Computed values

1. Ba2UCoS6 (Fm-3m), neutral U vacancy, 40-atom cell, from the pure elements: PBEsol defect formation enthalpy ΔH$_{f}$ 6.07 eV
2. HfNbTe4 (P-3m1), Ta substituting for Nb, 1 in 4: rVV10 D(E) averaged from about 0.4 eV below to about 0.4 eV above E$_{F}$ 0.492 states/eV per atom
3. Mg$_{2}$Cd$_{3}$ZnS$_{6}$ (P3m1, #156), Ag dopant on a Cd site (AgCd) (site 1 of 3), 1 of 12 replaced: N12 (remark: doubtful: the moment doesn't fit the electron count, so bands are partly filled on this k-mesh) total spin moment per cell 0.539 Bohr magnetons, highest spin moment of any atom 0.104 Bohr magnetons
4. CsPbAs (R3m, #160): PBEsol (remark: doubtful: it relaxed to a cell whose proportions differ from the given one's by over 8%) C13 13.83 GPa, C33 33.57 GPa, C44 13.48 GPa, Poisson's ratio (Voigt–Reuss–Hill average) 0.265, v$_{L}$ (polycrystal) 2.488 km s⁻¹, polycrystalline transverse sound velocity 1.408 km s⁻¹
5. Hf$_{2}$SnGeO$_{8}$ (Cmm2, #35), N dopant on an O site (NO) (site 4 of 4), 1 of 32 replaced: r2SCAN total spin moment per cell 1 Bohr magnetons, highest spin moment of any atom 0.731 Bohr magnetons
6. V$_{6}$RhGa (Pm$\bar{3}$, #200), neutral Rh vacancy (Vac$_\text{Rh}$), calculated in a cell of 32 atoms: PBEsol+DMFT largest lasting magnetic moment of any d shell in the paramagnetic regime 0.329 Bohr magnetons, max. instantaneous d moment 1.941 Bohr magnetons
7. InGaTe3 (Cc): HSE06 calculated E$_{g}$^dir 1.437 eV
8. BaNi$_{2}$Si, slab cut parallel to the (100) plane, approximately 10 Å thick, with Ca on the outermost Ba sites: PBEsol D(E) averaged from about 0.2 eV below to about 0.2 eV above E$_{F}$ 0.540 states/eV per atom
9. Mg$_{2}$PdAu$_{4}$Zn (P4/mmm, #123): r2SCAN D(E) averaged from about 0.4 eV below to about 0.4 eV above E$_{F}$ 0.287 states/eV per atom
10. InCl$_{3}$ (C2/m, #12): rev-vdW-DF2 V/N 26.5 Å³ per atom
11. CdZn$_{3}$S$_{2}$Te$_{2}$ (Pm, #6): HSE06 lattice parameter a 7.219 Å, unit-cell edge length b 4.174 Å, c-axis lattice parameter 7.250 Å
12. Ba$_{3}$Mg$_{2}$As$_{4}$ (010) (C2/m, #12), 6.8 Å slab: HSE06 (remark: doubtful: the gap is so narrow that the bands may be crossed or inverted) calculated band gap E$_{g}$ 0.10 eV
13. TaW3S7Se (Pm), neutral Se-on-W antisite (next to 5 S and 1 Se), 24-atom cell: r2SCAN+D3(BJ) D(E) averaged from about 0.4 eV below to about 0.4 eV above E$_{F}$ 0.344 states/eV per atom
14. Sc$_{2}$ZrNiAu$_{2}$Al$_{3}$, slab cut parallel to the (010) plane, approximately 12 Å in thickness, {10-10}-oriented with respect to the parent hexagonal axes: r2SCAN calculated band gap E$_{g}$ 0.00 eV
15. V$_{5}$Se$_{4}$ (I4/m, #87), Au dopant on a vanadium site (Au$_\text{V}$) (12-fold site), 1 of 15 replaced: LDA D(E) averaged from about 0.4 eV below to about 0.4 eV above E$_{F}$ 0.846 states/eV per atom
16. Sc$_{5}$PSe$_{4}$ (100) (I4/m, #87), 17.0 Å slab: HSE06 WF 2.78 eV